Simulation summary

| Compound | System | Functional | Remark | Rising-edge energy at 0.25 Mb in the O K-edge absorption spectrum [eV] | Centre of gravity of the oxygen K-edge X-ray absorption spectrum over 528–548 eV [eV] | O K-edge absorption peak energy (single peak) [eV] |
|---|---|---|---|---|---|---|
| amorphous phase of In-Ga-Zn-O with 1:1:2 cation stoichiometry | O atom (neighbours Ga at 1.82 Å (which has 4 O), Zn at 1.89 Å (4 O), Zn at 2.03 Å (4 O)), sample 3, generated by quenching, no defect introduced, smeared by 1 eV, energy axis anchored to the peak position measured for ZnO | r2SCAN with a full core hole | such values missed their lab check; a learned potential made the glass | 532.35 | 538.42 | 536.3 |